Simulation summary

DFT-PBEsol gives copper interstitial migration in monoclinic ZrO<sub>2</sub> (path: the lowest for long-range travel, charge +2) (remark: a rival form or path lies close; the supercell may bias an open shell's anisotropy; not checked against measurements) a ΔP<sub>min</sub>, lowest principal value of the transition-state elastic dipole tensor less the orientational average of the ground-state one (P > 0 for expansion) of -5.3 eV, an intermediate principal component of the activation elastic dipole, saddle point minus orientation-averaged ground state (positive if it expands the crystal) of 12.9 eV and a ΔP<sub>max</sub>, largest principal elastic dipole of the transition state after subtracting the orientation-averaged ground-state dipole (positive for dilatation of the crystal) of 19.7 eV.

DD-PBE0 gives interstitial O<sub>2</sub> in an amorphous In–Ga–Zn oxide with atomic ratio In:Ga:Zn = 1:1:2 (at a site beside a void where it rests at charge 0 as a triplet O2 molecule, with O bonded to no metal, and O bonded to no metal) (remark: a learned potential made the glass; not checked against measurements, and a related check on crystals missed; one site in one model) an effective correlation energy U_eff of 0.85 eV.

RPBE//r2SCAN+rVV10 predicts that the etch step *NbO + *Cl → NbOCl(g) (the Nb is an adatom, and takes Cl from the terrace) on Nb(110) with 4.9 Cl/nm² on the terrace (1.23 nm² cell) (remark: not checked against measurements; its electronic state is in doubt; the open-shell product is less sure) has a reaction energy including product desorption of 3.63 eV.

DFT (r2SCAN) gives H interstitial in 3:1:1 (In:Ga:Zn) amorphous In-Ga-Zn oxide (168-atom sample no. 2) (remark: a learned potential made the glass; not checked against measurements; the RPA puts such levels lower in energy; the trap may ionise in a larger cell) an energy separation E<sub>C</sub> − E<sub>T</sub> for the +1/-1 transition between the lowest-energy sites of the two charge states of -0.99 eV.